Calculated properties

crystal, space group, case, method, remark, result
ZrSiO4, I41/amd, "vacancy of Si, net spin 0 μB at charge -2 and 1 μB at charge -3, in a metastable form at charge -3", r2SCAN meta-GGA, one charge is never the lowest (negative U), mass-weighted displacement ΔQ between the charge states (-2/-3) 2.31 amu^½ Å; largest displacement of an atom between the charge states (-2/-3) 0.15 Å
CHCCHCH(O)CCHC* dissociation into CHCCH(O)CHCCH* and C* on Rh(100), -, -, RPBE//rev-vdW-DF2, not checked against measurements, reaction energy (each species adsorbed separately) -0.77 eV
amorphous Ga-Zn-O (Ga:Zn = 2:1) containing one interstitial N2 molecule, -, "void-adjacent sites (mean), Fermi energy at the CB minimum, w.r.t. N2 gas", HSE06 hybrid DFT, a learned potential made the glass; not checked against measurements; without dispersion, formation energy (charge 0) 0.89 eV
Si–H oxidation reaction of SiF3-H with the ClO⁻ ion in aqueous solution, -, "microsolvated by 3 additional H2O, c(etchant) = 1 mol/L, oxidation in multiple steps", LC-ωPBE-D3(BJ)/SMD//B3LYP-D4, this method missed its lab check, "Gibbs energy of the first intermediate relative to the separated reactants (adduct, 25 °C) -21.3 kJ/mol; Gibbs energy of the second transition state relative to the separated reactants (Si-O forms, 25 °C) -5.7 kJ/mol; Gibbs energy of the second intermediate relative to the separated reactants (adduct, 25 °C) -11.3 kJ/mol; Gibbs energy of the third transition state relative to the separated reactants (H-O forms, Si-H breaks and O-Cl breaks, 25 °C) 62.0 kJ/mol; Gibbs energy of the product complex relative to the separated reactants (25 °C) -417.2 kJ/mol"
initially clean Mo(110) with 4.8 Cl atoms added per nm², -, "recoil ejection of MoCl from the surface, MoCl with its shared ligands kicked outward normal to the surface, its Mo bonded to 10 surface Mo and 1 surface Cl atoms, its Cl atoms making 2 bonds to surface Mo, Mo 1.82 Å under the uppermost atom, 0.84 nm², 0 K", r2SCAN meta-GGA, this method missed its lab check on differences between elements' cohesive energies, frozen-atom removal energy (to take neutral MoCl far away with every atom frozen) 8.23 eV
bare Al(111) surface, -, "surface Al atom (bonded to 9 Al, and to Si of the adsorbate; 0.1 Å above the adsorbate-free surface's top heavy atom; one of 2 alike) beside the adsorbed product of the step SiH3* → SiH2* + H* (earlier: SiH4 dissociates at its bond to H), coverage 0.91 × 10¹⁴ cm⁻²", PBEsol ΔSCF on r2SCAN+rVV10 geometries, "its lab check passed, but had no case like this; the product may have lower forms", "core-level Al 2p3/2 binding energy (from the Fermi level, calibrated to one measured line) 72.60 eV; core-level Al 2p3/2 binding-energy shift (relative to the substrate's own line) -0.05 eV"
4H-silicon carbide, P63mc, "C-on-Si antisite defect paired with a F substitutional on C (CSi–FC), on h-site Si and k-site C, then h-site C and h-site Si after taking an electron, spin moment 1 μB for charge -2 and 0 μB for charge -3, metastable state at charge -3", HSE06 hybrid DFT, "one charge is never the lowest (negative U); such barriers missed their lab check, and real ones can be far lower", classical capture barrier from the configuration-coordinate curves (electron capture at charge -2) 0.10 eV; Marcus capture barrier (electron capture at charge -2) 0.09 eV
"2-atom Mg cluster on the bare, p(2×2)-reconstructed Ge(100) surface with buckled dimers", -, "best structure from the search, no reaction with the substrate", rev-vdW-DF2, "the same calculation in r2SCAN+rVV10 missed its lab check; may include a change of the surface itself; the flat form may be barely stable, or a saddle; the flat form isn't level", binding energy per atom against isolated adatoms (positive if bound) 0.04 eV; energy to detach one atom as an isolated adatom 0.08 eV; energy per atom relative to the bulk metal -0.18 eV; binding energy per atom against free atoms (positive if bound) 1.55 eV
α-quartz germanium oxide, P3121, "F substitutional on O paired with a H interstitial defect (F_O–H_i), charge state +1, total spin 1/2, approximate point group C1", r2SCAN on HSE06 geometries, this charge is never the stable one, net spin on all the F atoms 0.00 electrons; net spin on all the Ge atoms 0.49 electrons; net spin on all the H atoms 0.01 electrons; net spin on all the O atoms 0.50 electrons
low-density non-crystalline InGaZnO4 (mass density 5.53 g/cm³), -, metal with a share of the trapped electrons at an O vacancy holding one H (charge -1; with two electrons trapped on metals), HSE06 ΔSCF on r2SCAN geometries, "not checked against measurements; a learned potential made the glass; without the cell's charged background, about 0.2 eV higher per unit of positive charge; some sites may ionize in a larger cell; some sites aren't minima in HSE06; some sites include a lasting rearrangement of the glass; most sites are probably less stable than at charge +1", "core-level In 3d binding-energy shift (relative to its element's mean in the defect-free film, mean over 32 sites where that is In) -0.44 eV; core-level In 3d binding-energy shift (relative to its element's mean in the defect-free film, lowest of 32 sites where that is In) -1.35 eV; core-level In 3d binding-energy shift (relative to its element's mean in the defect-free film, highest of 32 sites where that is In) 0.07 eV; core-level In 3d binding-energy shift (relative to its element's mean in the defect-free film, mean over the 12 sites where it's bonded to 3 O) -0.40 eV; core-level In 3d binding-energy shift (relative to its element's mean in the defect-free film, mean over the 13 sites where it's bonded to 4 O) -0.50 eV; core-level In 3d binding-energy shift (relative to its element's mean in the defect-free film, mean over the 3 sites where it's bonded to 4 O and 1 H) -0.52 eV"
C-type (bixbyite) In2O3(111) without adsorbates, -, "C atom (bonded to 3 H and Si; C-Si 1.88 Å; one of 2 alike) of intact adsorbed SiMe3(NMe2), coverage 0.56 × 10¹⁴ cm⁻²", HSE06 ΔSCF on r2SCAN+rVV10 geometries, "its lab check passed, but had no case like this", "core-level C 1s binding energy (from the vacuum level of the adsorbate-free surface, calibrated to one measured line) 289.88 eV"
amorphous In-Ga-Zn oxide (In:Ga:Zn = 2:1:3), -, "O atom (bonded to 2 In and 1 Zn; 3.12 Å from the defect) at an O vacancy (charge +2; the missing O was bonded to 2 In and 1 Zn; nearest metals Zn at 2.1 Å, In at 2.4 Å, In at 2.8 Å, Zn at 3.1 Å and Zn at 3.1 Å)", HSE06 on r2SCAN geometries, such values missed their lab check; a learned potential made the glass; includes a lasting rearrangement of the glass, quadrupole coupling C_Q of ¹⁷O 5.52 MHz